At the transition-state theory on r²SCAN+rVV10 level, one H2O molecule in HfSiO4 with an amorphous structure (at the bottleneck of one simulation cell, centered 1.37 Å from the nearest atom of the unperturbed glass, shortest guest–host contact H···O 1.70 Å) (remark: not checked against measurements; a learned potential made the glass; bonds of the glass change; may hold only below about 10^-9 Pa; for the intact gas, which may also react with the glass; the barrier is only a lower bound for its path; uncertain by an order of magnitude or more; a real film may be far more permeable) shows a common logarithm of that cell's permeation coefficient in mol/(m s Pa) for a dilute gas at 25 °C of -22.5.